Computed values

cubic Cr$_{2}$Ga$_{3}$La$_{3}$O$_{12}$ (No. 230) by r²SCAN => D$_{calc}$ 6.04 g/cm^3, decomposition energy (negative if stable) 12 meV atom⁻¹, cohesive energy 5.91 eV atom⁻¹
hexagonal B$_{6}$Hf$_{2}$V (No. 191) by r2SCAN+rVV10 => D$_{calc}$ 9.56 g/cm^3, decomposition energy (negative if stable) 34 meV atom⁻¹, cohesive energy 7.19 eV atom⁻¹, N(E$_{F}$) 0.25 per eV per atom
cubic CuLi$_{7}$Na$_{4}$P$_{4}$ (No. 215) by r2SCAN+rVV10 => D$_{calc}$ 2.33 g/cm^3, cohesive energy 2.71 eV atom⁻¹
AgHg2GaTe4 (Pmn21) by r2SCAN+rVV10 => D$_{calc}$ 6.98 g/cm^3, decomposition energy (negative if stable) 6 meV atom⁻¹, cohesive energy 2.44 eV atom⁻¹
δ-O$_{3}$W by r2SCAN+U => D$_{calc}$ 7.22 g/cm^3, decomposition energy (negative if stable) -57 meV atom⁻¹; vs measured: density = 7.16 g/cm³ (triclinic)
triclinic CdCs$_{4}$HgSn$_{2}$ (No. 2) by r2SCAN+rVV10 => D$_{calc}$ 4.73 g/cm^3, decomposition energy (negative if stable) 61 meV atom⁻¹, cohesive energy 1.79 eV atom⁻¹
orthorhombic GeMg$_{2}$NiSiZn (No. 25) by r²SCAN => D$_{calc}$ 4.70 g/cm^3, decomposition energy (negative if stable) 125 meV atom⁻¹, N(E$_{F}$) 0.30 per eV per atom
rhombohedral Ba$_{3}$InLu$_{2}$O$_{9}$Y (No. 146) by r²SCAN => D$_{calc}$ 7.14 g/cm^3, decomposition energy (negative if stable) 1 meV atom⁻¹, cohesive energy 6.11 eV atom⁻¹
tetragonal Si$_{2}$Ta (No. 139) by r²SCAN => D$_{calc}$ 9.05 g/cm^3, decomposition energy (negative if stable) 82 meV atom⁻¹, cohesive energy 6.14 eV atom⁻¹, N(E$_{F}$) 0.26 per eV per atom; vs measured: Si2Ta (P6222): density = 9.08 g/cm³
tetragonal Cu$_{4}$S$_{3}$Te (No. 121) by r2SCAN+rVV10 => D$_{calc}$ 5.32 g/cm^3, decomposition energy (negative if stable) 20 meV atom⁻¹, cohesive energy 3.75 eV atom⁻¹, N(E$_{F}$) 0.68 per eV per atom
trigonal BeSeZr (No. 164) by GGA-PBEsol => D$_{calc}$ 5.38 g/cm^3, decomposition energy (negative if stable) 324 meV atom⁻¹, N(E$_{F}$) 0.82 per eV per atom
hexagonal Ca$_{2}$F$_{2}$MgSi (No. 194) by r²SCAN => D$_{calc}$ 2.46 g/cm^3, decomposition energy (negative if stable) 201 meV atom⁻¹, cohesive energy 4.22 eV atom⁻¹
tetragonal O$_{16}$Si$_{3}$W$_{4}$ (No. 81) by r2SCAN+U => D$_{calc}$ 3.57 g/cm^3, decomposition energy (negative if stable) 161 meV atom⁻¹
orthorhombic Ge$_{5}$Y (No. 65) by r²SCAN => D$_{calc}$ 6.14 g/cm^3, cohesive energy 4.07 eV atom⁻¹, N(E$_{F}$) 0.412 per eV per atom
Bi2AlIr3 (No. 189) by r²SCAN => D$_{calc}$ 13.76 g/cm^3, decomposition energy (negative if stable) 501 meV atom⁻¹, cohesive energy 4.78 eV atom⁻¹, N(E$_{F}$) 0.35 per eV per atom
rhombohedral BiLiSe$_{2}$ (No. 166) by r2SCAN+rVV10 => D$_{calc}$ 6.51 g/cm^3, decomposition energy (negative if stable) -21 meV atom⁻¹, cohesive energy 3.22 eV atom⁻¹